1. orthorhombic In2GaAlAs2P2 in #25: PBE+D3 energy of mixing ΔE_mix (reference states: In2GaAlAs4 and In2GaAlP4, both in space group Pmm2) 7.531 meV per atom